Computed values

Compound  System  Method  Remark  ΔH_298K for the reaction [eV]
reaction 2 WOF4(g) + 3 SiHCl3(g) + 3 H2(g) → W(s) + WO2F2(g) + 3 SiF2(g) + 9 HCl(g)  -  CCSD(T) with measured sublimation enthalpies  -  6.47
reaction Cu(hfac)(vtms)(g) + 7/2 N2O(g) → Cu(s) + vtms(g) + 5/4 CF4(g) + 7/4 CO2(g) + 2 CO(g) + 7/2 N2(g) + HF(g)  hfac: hexafluoroacetylacetonate, vtms: vinyltrimethylsilane, SiC5H12  CCSD(T) with measured sublimation enthalpies  -  -10.55
the reaction Ni(dmap)2(g) + 2 SiH4(g) → NiSi2(s) + Hdmap(g) + CH3N(CH3)CH2C(CH3)O(g) + 4 H2(g)  Hdmap: 1-dimethylamino-2-propanol, dmap: 1-dimethylamino-2-propoxide  ωB97M-V with measured sublimation enthalpies and rev-vdW-DF2's formation energy of the solid  this method missed its lab check  -1.45
reaction Pt(CH3)2(cod)(g) + CH3CH2OH(g) → Pt(s) + cod(g) + CH3CHO(g) + 2 CH4(g)  cod: 1,5-cyclooctadiene  ωB97M-V with measured sublimation enthalpies  this method missed its lab check  -1.52
the reaction Ru(CH3)Cp(CO)2(g) + 23/4 NH3(g) → Ru(s) + 23/4 HCN(g) + 2 CO(g) + 37/4 H2(g) + 1/4 CH4(g)  -  ωB97M(2) with measured sublimation enthalpies  the same calculation in ωB97M-V missed its lab check  10.83
reaction Ti(N(CH3)2)3Cp(g) + 2 SiH3CH3(g) → TiSi2(s) + CpH(g) + HN(CH3)2(g) + 2 CH3NCH2(g) + 2 H2(g) + 2 CH4(g)  -  CCSD(T) with measured sublimation enthalpies and rev-vdW-DF2's formation energy of the solid  -  1.91
reaction Rh(MeCp)(chd)(g) + 5/4 chd(g) → Rh(s) + 13/4 C6H6(g) + 11/4 H2(g)  chd: 1,3-cyclohexadiene  ωB97M(2) with measured sublimation enthalpies  the same calculation in ωB97M-V missed its lab check  -0.38
reaction Ir(EtCp)(chd)(g) + 1/12 CH3OH(g) → Ir(s) + 13/6 chd(g) + 1/12 CO(g)  chd: 1,3-cyclohexadiene  ωB97M(2) with measured sublimation enthalpies  the same calculation in ωB97M-V missed its lab check  1.32
reaction Mo((CH3)3CN)2(N(CH3)2)2(g) + 12 O2(g) → Mo(s) + 12 CO2(g) + 15 H2(g) + 2 N2(g)  -  ωB97M-V with measured sublimation enthalpies  this method missed its lab check  -46.83
reaction NiCp2(g) + 1/3 (CH3)2NNH2(g) → Ni(s) + 2 CpH(g) + 2/3 HCN(g)  -  ωB97M-V with measured sublimation enthalpies  this method missed its lab check  -0.04